| Compound | Symmetry | Theory | Result |
|---|---|---|---|
| calcium platinum silicide (Ca2Pt3Si) | No. 194 | DFT (r2SCAN) | resistivity times mean free path along worst axis 37.0 ×10⁻¹⁶ Ω m² |
| Ag4In3 intermetallic | No. 139 | DFT (r2SCAN) | resistivity times mean free path along worst axis 15.4 ×10⁻¹⁶ Ω m² |
| Ba2ZnSn3 intermetallic | No. 69 | DFT (r2SCAN) | resistivity times mean free path along worst axis 111 ×10⁻¹⁶ Ω m² |
| Pt9Sn2Bi intermetallic | No. 123 | DFT (r2SCAN) | resistivity times mean free path along worst axis 52.9 ×10⁻¹⁶ Ω m² |
| La3Pd5Al6 intermetallic | No. 59 | DFT (r2SCAN) | resistivity times mean free path along worst axis 68.3 ×10⁻¹⁶ Ω m² |
| Sc6SbP2S3 | C2/m | DFT (r2SCAN) | resistivity times mean free path along worst axis 31.2 ×10⁻¹⁶ Ω m² |
| Tl3VBr7 | C2 | r2SCAN+U+rVV10 | resistivity times mean free path along worst axis 700 ×10⁻¹⁶ Ω m²; spin polarisation of current -16 % |
| ordered RuI2.5Br0.5 | No. 38 | r2SCAN+rVV10 | resistivity times mean free path along worst axis 719 ×10⁻¹⁶ Ω m² |
| La2ScPt4Al3 | P-4m2 | DFT (r2SCAN) | resistivity times mean free path along worst axis 42.4 ×10⁻¹⁶ Ω m² |
| Sc4Rh2PdIn intermetallic | No. 166 | DFT (r2SCAN) | resistivity times mean free path along worst axis 14.6 ×10⁻¹⁶ Ω m² |
| Zr3RhPt2Al3 intermetallic | No. 189 | DFT (r2SCAN) | resistivity times mean free path along worst axis 52.2 ×10⁻¹⁶ Ω m² |
| calcium tungsten nitride (Ca3WN3) | No. 176 | DFT (r2SCAN) | resistivity times mean free path along worst axis 104 ×10⁻¹⁶ Ω m²; spin polarisation of current 93 % |
| NiZn8 | I4/mmm | DFT (r2SCAN) | resistivity times mean free path along worst axis 11.0 ×10⁻¹⁶ Ω m² |
| Hf5Co6Zn intermetallic | No. 71 | DFT (r2SCAN) | resistivity times mean free path along worst axis 28.0 ×10⁻¹⁶ Ω m²; spin polarisation of current 75 % |
| titanium vanadium palladium nitride (TiV2PdN) | No. 123 | DFT (r2SCAN) | resistivity times mean free path along worst axis 35.4 ×10⁻¹⁶ Ω m² |
| magnesium gold germanide (Mg8Au2Ge) | No. 71 | DFT (r2SCAN) | resistivity times mean free path along worst axis 21.1 ×10⁻¹⁶ Ω m² |
| LaNiAlN | P4/nmm | DFT (r2SCAN) | resistivity times mean free path along worst axis 17.3 ×10⁻¹⁶ Ω m² |
| Ba2AuGa3Sn4 intermetallic | No. 115 | DFT (r2SCAN) | resistivity times mean free path along worst axis 109 ×10⁻¹⁶ Ω m² |
| yttrium hafnium phosphide (YHf2P3) | No. 71 | DFT (r2SCAN) | resistivity times mean free path along worst axis 16.7 ×10⁻¹⁶ Ω m² |
| La4BiSbTe2 | P2/m | r2SCAN+rVV10 | resistivity times mean free path along worst axis 24.8 ×10⁻¹⁶ Ω m² |
| MgGaAl2 | P4/mmm | DFT (r2SCAN) | resistivity times mean free path along worst axis 7.66 ×10⁻¹⁶ Ω m² |
| Y5Rh2Zn | I4/mcm | DFT (r2SCAN) | resistivity times mean free path along worst axis 28.2 ×10⁻¹⁶ Ω m²; spin polarisation of current -9 % |
| PdCu3Zn4 | P4/mmm | DFT (r2SCAN) | resistivity times mean free path along worst axis 8.35 ×10⁻¹⁶ Ω m² |
| Sr2CaPt4Sn3 | P-4m2 | DFT (r2SCAN) | resistivity times mean free path along worst axis 32.7 ×10⁻¹⁶ Ω m² |
| Au3ZnGa2 intermetallic | No. 59 | DFT (r2SCAN) | resistivity times mean free path along worst axis 18.0 ×10⁻¹⁶ Ω m² |
| zirconium nickel phosphide (Zr2NiP) | No. 38 | DFT (r2SCAN) | resistivity times mean free path along worst axis 24.4 ×10⁻¹⁶ Ω m² |
| platinum aluminum silicide (PtAl6Si2) | No. 189 | DFT (r2SCAN) | resistivity times mean free path along worst axis 23.3 ×10⁻¹⁶ Ω m² |
| Fe4Ru8GaSi3 | R-3m | DFT (r2SCAN) | resistivity times mean free path along worst axis 15.8 ×10⁻¹⁶ Ω m²; spin polarisation of current 67 % |
| calcium phosphide (Ca3P) | No. 62 | r2SCAN+rVV10 | resistivity times mean free path along worst axis 217 ×10⁻¹⁶ Ω m²; spin polarisation of current 90 % |
| Ni8Pt2Zn | C2/m | DFT (r2SCAN) | resistivity times mean free path along worst axis 12.2 ×10⁻¹⁶ Ω m²; spin polarisation of current 62 % |
| MgPd5Ga | P4/mmm | DFT (r2SCAN) | resistivity times mean free path along worst axis 14.1 ×10⁻¹⁶ Ω m² |
| MgZrRuRh intermetallic | No. 99 | DFT (r2SCAN) | resistivity times mean free path along worst axis 13.9 ×10⁻¹⁶ Ω m² |